At the HSE06 level, a Ga atom (bonded to 3 N at 1.96 to 1.97 Å and 1 Ga at 2.85 Å; 1.9 Å from the defect's centre; 3.7 Å into the GaN from the interface) at an N vacancy (charge 0; spin moment 1 μB; 4.4 Å into the GaN from the interface) in a stack of SiO2 on GaN(1-100) (remark: one small model of the interface) shows a ground-state IAO charge of Ga of 0.60 e.